* O impurity at the bcc Mo Σ5 (210)[001] symmetric tilt GB, interstitial occupancy, solute areal density of 1.13×10¹⁴ cm⁻²: PBEsol + Landauer transport (remark: the same calculation in r2SCAN missed its lab check on pure metals' clean boundaries; may not be converged) RA_doped − RA_clean -0.028 fΩ m², specific resistance (resistance × area) 0.880 fΩ m², mean electron reflectivity 52.4 %, ballistic Landauer conductance per unit area 0.5957 ×10¹⁵ S/m²
* the gas-phase reaction SnMe3(NHtBu) → SnMe3 + NHtBu: a collision-limit estimate on r2SCAN-D4//PBE0-D3(BJ) (remark: not checked against measurements) upper bound on log10(k∞/s⁻¹) at 200 °C -10.3, upper bound on log10(k∞/s⁻¹) at 300 °C -5.1, upper bound on log10(k∞/s⁻¹) at 400 °C -1.4
* clean TiN(100), tetrakis(dimethylamido)hafnium adsorbed on a full inhibitor layer of trimethoxy(propyl)silane (bound by Si(nPr)(OMe)3 → SiC5H13O2* + CH3O*; 1.7 per nm²), less one molecule per cell,, 1.78 nm² supercell: transition-state theory on rev-vdW-DF2//r2SCAN+rVV10 (remark: not checked against measurements; its electronic state is in doubt; with estimated vibrations) Arrhenius E<sub>a</sub> for molecular desorption at 250 °C 0.78 eV, common logarithm of k<sub>des</sub> in s⁻¹ for the molecularly adsorbed species leaving intact at 150 °C 9.8, common logarithm of k<sub>des</sub> in s⁻¹ for the molecularly adsorbed species leaving intact at 250 °C 11.6, common logarithm of k<sub>des</sub> in s⁻¹ for the molecularly adsorbed species leaving intact at 350 °C 12.8
* the gas-phase reaction Rh(C5Me5)(CO)2 + NH3 → Rh(NH2)(CO)2 + C5Me5H: ωB97M-V//PBE0-D3(BJ) (remark: not checked against measurements; the saddle lies below the separated products; the barrier from the reactants' complex may be much higher) enthalpy of activation, ΔH‡, at T = 298 K for a single step, with separated reactants as the zero of enthalpy 148.5 kJ mol⁻¹, single-step Gibbs energy of the transition state relative to separated reactants at 298 K and 1 bar 195 kJ mol⁻¹, single-step Gibbs energy of the transition state relative to separated reactants at 500 K and 1 bar 228 kJ mol⁻¹, single-step Gibbs energy of the transition state relative to separated reactants at 700 K and 1 bar 261 kJ mol⁻¹
* amorphous InGaZnO_x (In/Ga/Zn molar ratio 2/1/1), In atom (bonded to 5 O; to 6 O without the defect; 2.58 Å from the defect) at an O vacancy (charge 0; the missing O was bonded to 2 In and 1 Ga; nearest metals Ga at 1.6 Å, In at 1.9 Å, In at 2.6 Å, Zn at 2.7 Å and Zn at 2.9 Å): HSE06 on r2SCAN geometries (remark: such values missed their lab check, which had only other elements; a learned potential made the glass) ¹¹⁵In quadrupole coupling C_Q (eQV_zz/h) -246 MHz
* zinc blende indium phosphide (F-43m, #216), Pd-on-In substitution, atoms exchanged with reservoirs of the pure elements: rev-vdW-DF2 with HSE06 band edges (remark: not checked against measurements) formation energy for E<sub>F</sub> in the middle of the band gap 1.58 eV, defect charge state q (E<sub>F</sub> at midgap) 0.00 e
* substitutional Sn on the Nb site at the 180° (11-20) domain wall of LiNbO<sub>3</sub> (R3c), for the Y wall, with a charge--1 defect at (0, 0, 0) in rhombohedral coordinates of the non-polar parent and a wall defect density of 1 per 82 Å²: LDA on r2SCAN+rVV10 geometries (remark: not checked against measurements) E<sub>b</sub> of the pristine domain wall (same wall area) 0.141 eV
* hydroxylated monoclinic HfO2(-111), with 2.3 terminal OH and 2.3 bridging OH per nm², C atom (in C6H17HfN2; bonded to 3 H and N; one of 2 alike) of the adsorbed product of the step O-Hf(NEtMe)3* → O-HfH(NEtMe)2* + MeN=CHMe (earlier: Hf(NEtMe)4 binds at O-H and loses NEtMe as HNEtMe), coverage 0.76 per nm²: HSE06 ΔSCF on r2SCAN+rVV10 geometries (remark: its lab check passed, but had no case like this; the product may have lower forms) C 1s core-electron binding energy (CEBE) from the adsorbate-free substrate's vacuum level on a scale anchored to one measured line 290.58 eV
* amorphous Ru65B35, melt-quenched, atoms at rest: PBEsol + Kubo-Greenwood (remark: the same calculation in r2SCAN missed its lab check on glasses; a learned potential made the glass) ρ(T → 0) 119 μΩ-cm
* hydrogen interstitial in the subsurface region of Pd(111), energetically most favourable site up to 2.15 Å into the slab, at 1.7 H atoms per square nanometre: rev-vdW-DF2 vibrational wavenumber of H in the frozen host (lowest of its three modes) 531 cm⁻¹, middle of the three vibrational frequencies of H (host atoms fixed) 950 cm⁻¹, highest of three vibrational eigenfrequencies with only the H atom free to move 961 cm⁻¹
* amorphous InGaZnO<sub>4</sub> with a low mass density of 5.24 g cm⁻³, O atom (bonded to 1 In, 1 Ga and 1 Zn; to 2 In, 1 Ga and 1 Zn without the defect; 3.16 Å from the defect) at interstitial H (charge -1; as H on metal; nearest metals Ga at 1.6 Å, In at 2.0 Å, Ga at 2.9 Å, Ga at 3.1 Å and Ga at 3.1 Å): LAK on r2SCAN geometries (remark: such values missed their lab check; a learned potential made the glass; usually not the lowest form at this charge) C_Q (e²qQ/h) of ¹⁷O 3.07 MHz
* gas-phase dissociation Zn(O2CH)2⁻ (rearranged) → Zn(O2CH)⁻ (rearranged) + O2CH: ωB97M-V//ωB97X-D3(BJ) (remark: not checked against measurements) dissociation energy (T = 0 K) 3.29 eV
* aqueous cleavage of the Si-O bond of Si(OSi(OH)3)2F-OSi(OH)3 (a cluster model of SiO2) by HF2⁻, extra explicit waters: 3, etchant: 1 M, mechanism: associative: PBE0-D3(BJ)/SMD//B3LYP-D4 (remark: this method missed its lab check) ΔG‡ at 25 °C (maximum rise in G from the reactants or any prior minimum) 56.8 kJ mol⁻¹, base-10 logarithm of the per-bond Eyring rate in s⁻¹ at 25 °C and an etchant concentration of 1 mol L⁻¹ 2.8
* Al substituting for Hf paired with an O vacancy at the 180° domain wall on (010) in polar orthorhombic (Pca2₁) Hf<sub>0.5</sub>Zr<sub>0.5</sub>O<sub>2</sub>, X<sub>2</sub>^- mode changes sign across the DW, polar layers unshifted (locally Pbca), [001] layered cation ordering, q = +1, pair at (0, 0, 0) and (0.25, -0.25, -0.25) in the nonpolar reference cell, O_3c site, 1 pair/53 Å² of DW, DW motion by O shifts across the cation plane: HSE06 on r2SCAN+rVV10 geometries (remark: not checked against measurements) E<sub>b</sub> of the pristine domain wall (same wall area) 0.849 eV
* dissociation of adsorbed SiClI<sub>3</sub> into SiI<sub>3</sub>* and Cl* on Si-terminated NiSi<sub>2</sub>(111): rev-vdW-DF2 (remark: this method missed its lab check; a lower path, on which other bonds change too, may exist) E<sub>a</sub> from the adsorbed reactant 0.72 eV, transition-state energy relative to the gas-phase reactant 0.01 eV
* surface-bound HCl on IrSi (011) in the b < a < c axis setting, Si-terminated: rev-vdW-DF2 (remark: this method missed its lab check) ΔE<sub>ads</sub> (negative for stable adsorption) -0.34 eV
* Si(001)-(2×1):Cl, reaction Si2H6(g) + Cl* → SiH3* + SiH3Cl(g) (exchange with a surface group; the two bonds swap partners) at a surface Si atom, 2.36 nm² surface cell: r2SCAN+rVV10 zero-point correction to E<sub>a</sub> from the adsorbed state -0.01 eV, ΔZPE of the transition state relative to the separated reactants 0.01 eV, ZPE contribution to the adsorption energy of the precursor state before reaction 0.02 eV, ZPE correction to the reaction energy, separated reactants → separated products 0.04 eV
* oxygen vacancy near the HfO<sub>2</sub>/Si(001) interface, 4.2 Å from the lower Si(001) interface (interface 2) into the amorphous HfO<sub>2</sub>, bonded to 3 Hf atoms: hybrid DFT (HSE06) (remark: one site in one model; shallow levels aren't counted; the defect moves or rebonds away from this site; a lower structure may be missing) equilibrium charge state for any Fermi level position in the Si gap 2 e
* dissociation of CuO(acac)* into Cu(acac)* and O* on Cu(111), acac: acetylacetonate: harmonic transition-state theory on rev-vdW-DF2 (remark: this method missed its lab check on barriers; the saddle has no imaginary mode on a rigid slab) log10 of the forward rate coefficient in s⁻¹ at 200 °C 8.2, log10 of the forward rate coefficient in s⁻¹ at 300 °C 9.1, log10 of the forward rate coefficient in s⁻¹ at 400 °C 9.7, log10(k<sub>rev</sub>/s⁻¹) at 300 °C, per site at unit coverages 10.5
* CH3F adsorbed on fluorinated α-Al2O3(0001), with 15.3 bridging F per nm², coverage 0.73 per nm², intact: RPBE-D3//r2SCAN+rVV10 (remark: not checked against measurements) binding energy to the surface (negative if bound) -0.15 eV
* amorphous InGaZnO_x (In/Ga/Zn molar ratio 2/2/1), O atom (bonded to 1 In and 2 Ga at 1.88 to 2.13 Å), undefected host, quenched structure no. 1: HSE06 on r2SCAN geometries (remark: such values missed their lab check; a learned potential made the glass) C_Q (e²qQ/h) of ¹⁷O 5.34 MHz
* the gas-phase dissociation Al(NH2)3 → Al(NH2)2 + NH2: CCSD(T)//ωB97X-D3(BJ) (remark: not checked against measurements) bond dissociation energy (BDE) at 0 K 4.60 eV
* the gas-phase reaction Ti(CH3)2Cp2 → Ti(CH3)Cp2 + CH3: rev-vdW-DF2//PBE0-D3(BJ) reaction enthalpy Δ<sub>r</sub>H at T = 298 K 198.3 kJ mol⁻¹
* amorphous InGaZnO_x (In/Ga/Zn molar ratio 1/1/2), Zn atom (bonded to 3 O and 1 H; to 4 O without the defect; 1.82 Å from the defect) at an O vacancy holding one H (charge +1; as H on metal; the missing O was bonded to 1 In, 1 Ga and 2 Zn; nearest metals In at 2.0 Å, Zn at 2.3 Å, Zn at 2.4 Å, Ga at 2.7 Å and Zn at 3.5 Å): DFT (r2SCAN) (remark: not checked against measurements; a learned potential made the glass; includes a lasting rearrangement of the glass; without the cell's charged background, about 0.2 eV higher per unit of positive charge; with the core hole its sign may differ) Zn 1s binding energy shift without final-state effects, relative to the Zn average in the defect-free film 0.85 eV, initial-state zinc 1s core-electron binding energy minus that of the same atom without the defect 0.69 eV